Computed values

wurtzite MgTe (P63mc); G0W0 with spin-orbit coupling; calculated band gap: 3.88 eV [expt.: band gap 3.49 eV (β, wurtzite, direct)]
Sc2Ti3O9 (Cc); DFT (r2SCAN); E_form: -3.49 eV per atom
Cs3AlBi2 (P21/c); r2SCAN+rVV10; density: 4.94 g/cm^3; energy relative to competing phases: 29 meV/atom; cohesive energy E_c: 2.34 eV per atom
CsHgSbTe3 (P21/m); DFT (r2SCAN); E_form: -0.51 eV per atom
Ta4WSb3As (Cm); r2SCAN+rVV10; bulk modulus B_0: 117 GPa
α-VO(SO4); r2SCAN+U; lowest energy among non-FM spin configurations, referenced to FM: 1 meV per magnetic atom
BaSr3OTe3 (P4/nmm); DFT (r2SCAN); average volume per atom: 35.3 A^3/atom
Ti2B2C (R-3m); DFT (r2SCAN); modulus of elasticity in shear: 236 GPa; E: 542 GPa
LiZnGaO3 (P21); a calculation of effective masses (r2SCAN on HSE06's structure, without spin-orbit coupling); splitting between the spin-up and spin-down conduction band minima: 0.00 eV; interband spacing to the next-higher band at the electron band edge: 4.21 eV; closest approach in energy of the top valence band to the next lower band around the VBM: 0.00 eV; lowest hole effective mass in any crystal direction: 2.48 m₀; hole effective mass in the heaviest direction: 4.54 m₀; magnitude of the exchange splitting of the valence band edge: 0.00 eV
ordered Mg0.5Cd0.5Sb2 (F222); r2SCAN+rVV10; average volume per atom: 30.8 A^3/atom
CsInO (P3121); r2SCAN+rVV10; calculated band gap: 0.77 eV
ScCuZnAsP (P3m1), (01-13) facet; DFT (r2SCAN); γ_surf: 0.78 J/m^2